PdNi2AuIn6 (space group Pm) | BEEF-vdW (remark: doubtful: it includes the strain energy of another functional's geometry) | formation enthalpy -0.2 eV per atom